Simulation summary

When Cd5OTe4 (I-4m2) is calculated with r2SCAN+D3(BJ), the mean atomic volume is 29.5 Å^3/atom. We ran rev-vdW-DF2 on In2Al2PAs3 (P-4m2) (-1% biaxial strain in the (110) plane) and found that its mean atomic volume is 25.4 Å^3/atom. When Zn$_{2}$KBO$_{3}$Cl$_{2}$ (R32, no. 155) is calculated with N12, the mean atomic volume is 20.8 Å^3/atom. We ran GGA-PBEsol on RbTlS (R3m) and found that its mean atomic volume is 33.1 Å^3/atom.